Task: estimate the HISS result for a pair made of As replacing Si and C replacing O in α-quartz SiO2 (overall spin moment 2 μB when the defect charge is +3, 1 μB when it is +2, metastable arrangement when it is +2) (remark: it has rearranged away from the named sites; one charge is never the lowest (negative U); the same atoms are lower as another defect; the spin is unsure; the pair isn't bound at some charges; an unsure charge correction; such values missed their lab check).
Answer: vertical emission energy for radiative electron capture at charge state +3 5.64 eV, vertical optical ionization energy, electron to the conduction band, initial charge state +2 8.90 eV, vertical luminescence energy for valence-band hole capture, initial defect charge +2 0.07 eV and vertical valence-band-to-defect transition energy, initial charge +3 3.33 eV

Q: What does ωB97M(2) with measured sublimation enthalpies give for the reaction MoO2(acac)2(g) + H2(g) → Mo(s) + 6 CO(g) + 4 CH4(g) (acac: acetylacetonate) (remark: the same calculation in ωB97M-V missed its lab check)?
A: The reaction enthalpy at 298 K is 2.99 eV.